First-principles data

monoclinic BiZn24V15O64 (Cm, no. 8) / DFT-r2SCAN / enthalpy of formation -2.1 eV per atom
monoclinic Si(SeO3)2 (P21/c, no. 14) / r2SCAN+D4 / atomic volume 13 A^3/atom
hexagonal NbB (niobium monoboride) (P63/mmc, no. 194) / DFT-r2SCAN / D_calc 7.03 g/cc / E_coh per atom 6.96 eV per atom / N(E_F) 0.167 per eV per atom [lab value: NbB (Cmcm): density 7.5 g/cm³]
tetragonal Mg3SnV16O36 (I4, no. 79) / r2SCAN+U / maximum local magnetic moment 0.71 Bohr magnetons / saturation magnetisation μ_0M_s 0.00 T / energy by which FM order is favored over the best competing order -3 meV per magnetic atom